DFT results

Q: What does LDA give for PtTe in R-3m, No. 166 (-2% biaxial strain in the (0001) plane)?
A: The density of states within about 0.2 eV of the Fermi level is 0.485 states/eV per atom and the mean Fermi velocity is 8.083 10⁵ m/s.

Task: estimate the LDA result for Al6TiW in P4/mmm, No. 123.
Answer: density of states within about 0.2 eV of the Fermi level 0.340 states/eV per atom

Q: What does r2SCAN give for bct Sn in I4/mmm, No. 139 (-1.2% biaxial strain in the (110) plane)?
A: The density of states within about 0.2 eV of the Fermi level is 0.499 states/eV per atom, the mean Fermi velocity is 16.15 10⁵ m/s and the mean in-plane stress, positive in tension is -0.768 GPa.

Task: estimate the PBE result for Bi in P63/mmc, No. 194.
Answer: density of states within about 0.2 eV of the Fermi level 0.642 states/eV per atom, mean Fermi velocity 11.12 10⁵ m/s and energy relative to the R-3m structure 141.6 meV/atom

Task: estimate the r2SCAN result for BaLi4MgSi2 in Pmm2, No. 25 (-1.2% biaxial strain in the (100) plane).
Answer: density of states within about 0.2 eV of the Fermi level 0.110 states/eV per atom, energy relative to the unstrained cell 1.794 meV/atom and mean in-plane stress, positive in tension -0.936 GPa

Q: What does PBE give for C4Hf4OZr in R3m, No. 160 (+1.6% uniaxial strain along [1-100])?
A: The density of states within about 0.2 eV of the Fermi level is 0.282 states/eV per atom, the energy relative to the unstrained cell is 3.885 meV/atom and the uniaxial stress, positive in tension is 6.180 GPa.

Q: What does r2SCAN give for Co2Si2Zr in I4/mmm, No. 139?
A: The density of states within about 0.2 eV of the Fermi level is 0.431 states/eV per atom.

Task: estimate the vdW-DF-cx result for CuIn2 in R3m.
Answer: density of states within about 0.2 eV of the Fermi level 0.408 states/eV per atom and mean Fermi velocity 10.41 10⁵ m/s

Q: What does LDA (VWN) give for CN4TaW4 in P-6m2, No. 187 (+1% biaxial strain in the (0001) plane) (remark: doubtful: the k-mesh, or the interpolation on it, may be too coarse)?
A: The density of states within about 0.2 eV of the Fermi level is 0.395 states/eV per atom.

Q: What does rVV10 give for LiPt3 in Pm-3m, No. 221?
A: The density of states within about 0.2 eV of the Fermi level is 0.614 states/eV per atom.

Q: What does revPBE give for MoNb3W2 in P3m1, No. 156 (-0.8% uniaxial strain along [11-20])?
A: The density of states within about 0.2 eV of the Fermi level is 0.644 states/eV per atom.

Task: estimate the PBEsol result for Co3FeMnNi3 in P4mm, No. 99 (+2.25% biaxial strain in the (001) plane, other dimensions held).
Answer: density of states within about 0.2 eV of the Fermi level 1.138 states/eV per atom, spin polarisation near the Fermi level -13.79 %, largest spin moment on one atom 2.799 μB and mean in-plane stress, positive in tension 8.529 GPa

Task: estimate the PBE result for CoGe4Ni2Pd in Pm, No. 6.
Answer: density of states within about 0.2 eV of the Fermi level 0.335 states/eV per atom

Task: estimate the RPBE result for GaSb in P4/mmm, No. 123.
Answer: density of states within about 0.2 eV of the Fermi level 0.478 states/eV per atom and mean Fermi velocity 9.973 10⁵ m/s

Q: What does optB88-vdW give for fluorite-type LaH2 in Fm-3m?
A: The density of states within about 0.2 eV of the Fermi level is 0.296 states/eV per atom, the mean Fermi velocity is 5.442 10⁵ m/s, the shear modulus (Hill average) is 34.78 GPa, the Young's modulus (Hill average) is 89.53 GPa, the elastic constant C11 is 97.71 GPa and the elastic constant C12 is 56.35 GPa.

Task: estimate the WC result for NbTaV2Si4 in Pmmm (at 16 GPa).
Answer: density of states within about 0.2 eV of the Fermi level 0.572 states/eV per atom